Calculated properties

## Zn2SnO4 (P4122) with Cl on 3.12% of the O sites (1.5×10²¹ cm⁻³), periodic array of neutral dopants, site beside 3 Zn and 1 Sn, at the undoped r2SCAN lattice, site symmetry 1, no spin-orbit coupling
LAK on r2SCAN geometries results
remark: not checked against measurements
Fermi level above the conduction band edge (undoped host with as many electrons in jellium): 1.366 eV

## monoclinic hafnium oxide in P2₁/c, defect pair of substitutional niobium on the hafnium site and substitutional yttrium on the hafnium site, lowest-energy structure taken separately for each charge
DD-r2SCAN results
remark: not checked against measurements
relaxation volume (charge +1, Fermi level at the valence band top): 2.9 Å³
relaxation volume (charge +1, Fermi level at the conduction band bottom): 4.1 Å³

## β-ZrF₄(100) surface, ligand transfer F* + Al(CH3)2(OCH3) → OCH3* + AlF(CH3)2, which hands OCH3 to a top Zr atom (originally bonded to 6 F), lateral cell area of 1.54 nm²
RPBE//r2SCAN+rVV10 results
remark: not checked against measurements
energy of the most strongly bound state found (relative to the separated reactants): -1.19 eV
reaction energy (from the most strongly bound state found to the separated products): 0.68 eV

## surface reaction Si₂H₆_ad → SiH₃SiH₂_ad + H_ad on Si-terminated NiSi₂(111) in the presence of 15.6 coadsorbed Ni per nm², simulation cell of 1.15 nm² in the surface plane
optB88-vdW//rev-vdW-DF2 results
remark: the same calculation in rev-vdW-DF2 missed its lab check on clean surfaces' barriers; the surface itself rearranges; an adsorbate has partly split
activation barrier from the adsorbed reactant: 0.63 eV

## MgO (magnesium oxide) in Fm3̄m, defect pair of substitutional lithium on the magnesium site and a magnesium-site vacancy, charge -1, spin 1, about C2v symmetry, nucleus: O with 5 Mg at 1.99 to 2.06 Å, 3.04 Å from the atom with the most spin, mean of 2 alike
HSE06 hybrid DFT results
principal ¹⁷O hyperfine value (smallest in size): 0.78 MHz
principal ¹⁷O hyperfine value (middle in size): 0.87 MHz
principal ¹⁷O hyperfine value (largest in size): -4.45 MHz
core-polarization part of the isotropic ¹⁷O hyperfine coupling: 1.35 MHz

## Mn at the Σ11(332)[11̄0] STGB in bcc Mo, solute coverage of 1.07 nm⁻²
r2SCAN meta-GGA results
remark: this method missed its lab check
segregation energy from its most stable site in bulk Mo (negative if bound) (most stable site): -0.51 eV

## reaction Cu(hfac)* → Cu* + hfac* on Al/Cu-terminated θ-CuAl2(101), hfac: hexafluoroacetylacetonate
r2SCAN+rVV10//rev-vdW-DF2 results
remark: this method puts whole depositions too far uphill; the surface itself rearranges
reaction energy (each species adsorbed separately): -0.02 eV

## a regular Si-O bond near the interface of SiO2 on Si(001), 0.5 Å into the Si from interface 1, total charge 0, reaction: Si-O + H2O → Si-OH + H-O
HISS results
remark: one path at one site in one model; not checked against measurements
forward barrier: 1.66 eV
reverse barrier: 0.80 eV
reaction energy (final less initial state): 0.86 eV

## amorphous Ga-Zn-O with Ga:Zn = 1:5, Zn atom (bonded to 4 O; 3.22 Å from the defect) at an O vacancy (charge 0; the missing O was bonded to 1 Ga and 2 Zn; nearest metals Zn at 1.6 Å, Zn at 1.6 Å, Ga at 2.4 Å, Zn at 2.7 Å and Zn at 2.8 Å)
r2SCAN meta-GGA results
remark: not checked against measurements; a learned potential made the glass; with the core hole its sign may differ
initial-state Zn 1s binding-energy shift (relative to its element's mean in the defect-free film): -0.14 eV
initial-state Zn 1s binding-energy shift (relative to the same atom without the defect): 0.00 eV

## bare W(110), ordered monolayer of the thiol C6HF5S (R-SH → RS* + ½ H2, R = pentafluorophenyl), 4.04 molecules per nm², 2 per cell
rev-vdW-DF2 results
remark: this kind of calculation missed its lab check
monolayer thickness (from the uncoated surface's top atom to the molecules', not counting H): 7.7 Å

## amorphous In2O3, O atom (bonded to 4 In at 2.10 to 2.53 Å), defect-free, quenched sample 6
LAK on r2SCAN geometries results
remark: such values missed their lab check; a learned potential made the glass
quadrupole coupling C_Q of ¹⁷O: 1.25 MHz

## rutile germanium dioxide, substitutional carbon on the oxygen site, using elemental reference phases for the atomic chemical potentials
HSE06 hybrid DFT results
remark: an unsure finite-size correction; not checked against measurements
formation energy with Fermi level at valence band top (charge +6): -2.92 eV

## TaN in P-62m, Si on Ta's site, the lowest of the inequivalent sites
RPBE on r2SCAN geometries results
remark: not checked against measurements; may not be converged with the cell's size
solution energy (against bulk Si and bulk Ta): 2.63 eV

## ZrN (zirconium nitride) in Fm3̄m, substitutional rhenium on the zirconium site, chemical-potential range limited by precipitation of the pure elements or by vacancies forming spontaneously, without other compounds as competing phases
PBEsol on r2SCAN geometries results
remark: not checked against measurements
solution energy (Zr-rich, Re from bulk Re): 4.48 eV
solution energy (N-rich, Re from bulk Re): 1.51 eV

## ZrSiO₄ (zirconium silicate) in I4₁/amd, defect pair of substitutional fluorine on the oxygen site and substitutional fluorine on the oxygen site, spin-1/2 center with charge +1 and roughly C2 symmetry
PBEsol on HSE06 geometries results
remark: this charge is never the stable one
net spin on all the F atoms: 0.07 electrons
net spin on all the O atoms: 0.16 electrons
net spin on all the Si atoms: 0.02 electrons
net spin on all the Zr atoms: 0.75 electrons

## NbN in Fm-3m, in tension along [210], other stresses relaxed
r2SCAN meta-GGA results
remark: in r2SCAN the structure is unstable, or nearly so, even before it's strained
volume change (at 6.9% tensile strain): 1.8 %
volume change (at 7.5% tensile strain): 1.5 %

## gas-phase dissociative ionization e⁻ + MnCp(CO)2(N2) → MnCp(CO)2 + N2⁺ + 2 e⁻
r2SCAN-D4//ωB97X-D3(BJ) results
remark: the double hybrid and the other functionals disagree; a ground state's spin is unsure
thermochemical threshold energy at 0 K: 16.83 eV

## bare Ge(100), with buckled dimers (p(2×2)), reaction ZrCp(NMe2)3 → Zr(C5H5)(NMe2)2* + NMe2* (dissociative adsorption), 1.28 nm² cell
r2SCAN+rVV10 results
length of the new Zr-Ge bond in the product: 2.83 Å
length of the new N-Ge bond in the product: 1.88 Å

## amorphous Ga-Zn-O with Ga:Zn = 2:1, O atom (bonded to 1 Ga and 2 Zn; 3.09 Å from the defect) at an O vacancy (charge 0; the missing O was bonded to 2 Ga and 2 Zn; nearest metals Zn at 1.6 Å, Zn at 1.6 Å, Ga at 1.9 Å, Ga at 2.5 Å and Ga at 3.5 Å)
HSE06 on r2SCAN geometries results
remark: such values missed their lab check; a learned potential made the glass
quadrupole coupling C_Q of ¹⁷O: 5.52 MHz

## amorphous In-Ga-O with In:Ga = 1:1, In atom (bonded to 5 O at 2.02 to 2.21 Å), pristine, quenched model 7
LAK on r2SCAN geometries results
remark: such values missed their lab check, which had only other elements; a learned potential made the glass; the sign means little, as η is near 1
quadrupole coupling C_Q of ¹¹⁵In: 360 MHz

## (101) face of alpha-cristobalite SiO₂ carrying 4.9 hydroxyls per square nanometre as single silanols, C atom (in a molecule with no bond to the surface; bonded to 3 H and O; one of 3 alike) of intact adsorbed Si(nPr)(OMe)3, coverage 0.61 × 10¹⁴ cm⁻²
r2SCAN+rVV10 results
bond length C-H: 1.09 Å
bond length C-O: 1.44 Å
height above the adsorbate-free surface's top heavy atom: 1.1 Å

## a-InGaZnO₄ model prepared by cooling at 3 K/ps, Ga atom (bonded to 5 O; 3.16 Å from the defect) at an O vacancy with one H 3.4 Å away (charge -1; as H on metal; the missing O was bonded to 2 Ga and 2 Zn; the metals nearest to the vacant site are Zn at 1.3 Å, Zn at 1.6 Å, Ga at 2.3 Å, In at 2.8 Å and Ga at 3.2 Å)
r2SCAN meta-GGA results
remark: such values missed their lab check; a learned potential made the glass; it may ionize in a larger cell; metals trap two of the electrons, and in HSE06 such forms are almost never as stable as charge +1
quadrupole coupling C_Q of ⁷¹Ga: -10.0 MHz
field-gradient asymmetry η: 0.16

## non-crystalline La₂Si₂O₇, reaction La-O + NH3 → La-NH2 + H-O of one molecule with one La-O bond, one typical reaction site, bond length 2.43 Å, first shell of the attacked La: 8 O, of the leaving O: 1 Si and 2 La at 108° and 157° to the bond
rev-vdW-DF2 on r2SCAN+rVV10 geometries results
remark: barely checked against measurements; a learned potential made the glass; other bonds change too; probably about 0.2 eV too low, to judge by coupled cluster on molecules; the search is unsure in glasses with a metal; includes a lasting rearrangement of the glass; a higher saddle may lie on the way
transition-state energy (relative to the free gas and the empty glass): 1.42 eV

## amorphous In-Zn oxide (In:Zn = 2:1), Zn atom (bonded to 4 O at 1.89 to 2.47 Å), defect-free, quenched sample 3
r2SCAN with semicore states results
remark: such values missed their lab check; a learned potential made the glass
quadrupole coupling C_Q of ⁶⁷Zn: 48.8 MHz

## gaseous Hg2I4 in the saturated vapor over solid HgI2, layer structure, SG P42/nmc, 8 f.u./primitive cell
rev-vdW-DF2 results
remark: this method missed its lab check on differences between like compounds; melting and decomposition are ignored; this functional's sublimation energies depend on the pseudopotentials
mole fraction (at the temperature where the vapor pressure is 1 Torr): 2.2e-05

## Ni(CH₂CHCH₂)₂ adsorbed at 4.8 I nm⁻² precoverage on the Ni-terminated δ-Ni₂Si(100) surface (axes b<a<c), simulation cell of 1.05 nm² in the surface plane
r2SCAN+rVV10//rev-vdW-DF2 results
remark: the same calculation in rev-vdW-DF2 missed its lab check on clean surfaces; close to its periodic image, so may depend on the cell's size
adsorption energy (negative if bound): -1.20 eV

## unmodified tantalum (110), ordered monolayer of the carboxylic acid C8H8O2 (R-COOH → RCOO* + ½ H2, R = benzyl), packing density 3.72 molecules/nm², 2 per supercell
BEEF-vdW on rev-vdW-DF2 geometries results
remark: this kind of calculation missed its lab check; such changes were mostly too negative; a carboxylate has bent over, and binds through its carbon too
change in work function on coating: -1.03 eV

## non-crystalline GeSe₂, one HCl molecule, lowest-energy site in one cell, centered 3.35 Å from the nearest atom of the pristine glass, shortest contact H–Se 2.35 Å
r2SCAN on r2SCAN+rVV10 geometries results
remark: not checked against measurements; a learned potential made the glass
solution energy (from the free gas, negative if bound): -0.10 eV

## 6-layer stack of BN in Ab Ca Bc Ca Ab Bc stacking, stacking order: bottom → top, anions: uppercase
HSE06 on r2SCAN+rVV10 geometries results
remark: not checked against measurements
share of the valence band maximum on layer 6 from the bottom: 0.00 %
conduction band minimum relative to the vacuum above (at M): -0.870 eV
share of the conduction band minimum on layer 1 from the bottom: 2 %
share of the conduction band minimum on layer 2 from the bottom: 3 %
share of the conduction band minimum on layer 3 from the bottom: 10 %
share of the conduction band minimum on layer 4 from the bottom: 22 %

## Hf_Zn-doped Zn₂SnO₄ (P₄₁₂₂) at 6.25% site fraction, 1.5×10²¹ Hf/cm³, neutral dopant in a periodic supercell, site coordinated by 6 O, undoped r2SCAN lattice parameters, site symmetry 2, without SOC
HSE06 on r2SCAN geometries results
remark: not checked against measurements; another form is close in energy, and other methods may prefer it
number of free electrons per dopant: 2

## CHC(C)OH adsorbed on the Ir(100) surface
RPBE//rev-vdW-DF2 results
remark: the same calculation in rev-vdW-DF2 missed its lab check
formation energy (against CH4(g), H2O(g) and H2(g)): 4.25 eV

## GaSb (gallium antimonide) in F4̄3m, Ga-site Si at the 30° Sb-core Shockley partial, Burgers vector 1/6⟨112⟩, line along ⟨110⟩, glide plane (111), core structure: glide set, with its core atoms paired along the line, one defect per 17.3 Å of line
r2SCAN meta-GGA results
remark: this method missed its lab check in Si; includes the potential of a charged line, which depends on the cell
binding energy to the dislocation (positive if they attract, charge +1): 0.05 eV